[DFT-PBEsol] CdLi₆Cl₈ [Fm3̄m, No. 225] (remark: doubtful): hole mass (harmonic mean over directions) = 1.488 m_e
[DFT (LDA)] Ca₃GeO [Pm3̄m, No. 221], at the lattice parameters of Ca₃PbO (remark: doubtful): lowest optical phonon at the zone centre (negative if imaginary) = 83.91 cm⁻¹